First-principles data

Within r2SCAN, cubic Laves phase HfFe₂(210) is found to have a work function of 3.8 eV. Within HSE06, Ti3SnO8 in P2 is found to have a calculated least direct gap of 4.22 eV, a calculated band gap with spin-orbit coupling of 4.06 eV, a density of 5.12 g/cm³ and an energy above competing phases of 40 meV/atom. Within r2SCAN, Ba₃Pt₄As₄(017) in Immm is found to have a surface energy of 0.5 J/m². SmAsTe in Pnma was studied in r2SCAN (remark: no self-trapped carrier was found), where its hole self-trapping energy equals 0.00 eV. Within r²SCANh, Mg₁₄HgFeSi₈O₃₂ in P-1 is found to have a calculated band gap of 2.5 eV. Within HSE06, Ag₃BiTe₄ in P2/m is found to have a calculated band gap of 0.0 eV. Within an optimally tuned hybrid (PBE-based, with a spin-orbit correction), Sr2GaSbO6 in I4/m is found to have a calculated excess of the least direct gap over the band gap, by the optimally tuned hybrid of 0.00 eV. Within r2SCAN, InNbS₂ in P-6m2 (remark: with most of the surface rearranged) is found to have a mean surface energy of the equilibrium shape of 0.49 J/m², a share of the equilibrium shape on its main form of face of 58 %, a flatness of the equilibrium shape of 3.348, an elongation of the equilibrium shape of 1, a sphericity of the equilibrium shape of 0.74 and a formation energy of a 5 nm particle of -0.941 eV per atom. Within r²SCAN+rVV10, alpha-Fe₂SiO₄ is found to have an energy of formation of -2.0 eV per atom. Measurements on Fe2SiO4 (Pnma) find a formation enthalpy of -1471.1 kJ/mol, or -2.1781 eV/atom (298 K). Within r2SCAN, Hf₄ZrN₅ in I4/m is found to have a shear modulus of 161 GPa and a Young's modulus of 405 GPa. Mg3PON3 in Pmn21 was studied in r²SCAN+rVV10, where its net moment equals 0.0 μB per atom. Fe₇Au in Im-3m was studied in r2SCAN, where its shear modulus equals 68 GPa and its Young's modulus equals 181 GPa. Within r²SCAN+rVV10, Ag₁₆In₁₅TaTe₂₄Se₈ in P1 is found to have an energy of formation of -0.3 eV per atom. Within r2SCAN, Co₅Ga(310) in C2/m is found to have a work function of 4.9 eV. Within r2SCAN, PbZrO₄(010) in P2/c is found to have an ionization potential of 7.2 eV. Within r2SCAN, NiBeP(100) in F-43m (spin-restricted) is found to have a surface energy of 1.3 J/m².